DFT results

2H-CuGaO2 (space group P63/mmc)
functional: LDA
remark: doubtful: it includes the strain energy of another functional's geometry
energy relative to the Cmmm (form 1) structure: -266.0 meV/atom

Ti3VO8 (space group P63mc)
functional: r²SCAN
remark: doubtful: it includes the strain energy of another functional's geometry
energy relative to the Cmmm (form 1) structure: 109.7 meV/atom

MgZnO2 (space group P3m1)
functional: rigid-ion Morse (force field)
energy relative to the Cmmm (form 1) structure: -26.16 meV/atom